First-principles data

At the PBEsol level, Si substituting for S in CZTS (Cu2ZnSnS4) (I-4, #82) (1 in 16) shows a substitution energy E_sub of 2.40 eV.
According to r2SCAN, Mo substituting for Al in Fe3Al (Fm-3m) (1 in 8) (remark: doubtful) has a substitution energy E_sub of 1.05 eV.
At the PBEsol level, Sb substituting for Al in fluorite-type PtAl2 (Fm-3m) (1 in 16) shows a substitution energy E_sub of 0.91 eV.
According to r2SCAN, P substituting for O (site 2 of 5) in monoclinic lutetia (C2/m, #12) (1 in 18) has a substitution energy E_sub of 7.74 eV.
According to PBEsol, As substituting for Ge (5-fold site) in Au4MgBa2Ge3 (C222, #21) (1 in 9) has a substitution energy E_sub of -0.23 eV.
According to HSE06, Br substituting for As in B1 indium arsenide (1 in 16) (remark: doubtful: it includes the strain energy of another functional's geometry) has a substitution energy E_sub of -1.70 eV.
At the r2SCAN level, S substituting for O (site 1 of 3) in Mg3V2O8 (Cmce) (1 in 16) shows a substitution energy E_sub of 4.24 eV.
According to r2SCAN, Pb substituting for Ga (site 2 of 2) in Al4Ga3BN8 (Cm, #8) (1 in 12) has a substitution energy E_sub of 5.42 eV.